AlBiS (space group Cmc21)
functional: DFT-r2SCAN
density of states within about 0.2 eV of the Fermi energy: 0.134 states/eV per atom

Sc<sub>5</sub>Sb<sub>4</sub>S (space group I4/mmm)
functional: HSEsol
density of states within about 0.2 eV of the Fermi energy: 0.202 states/eV per atom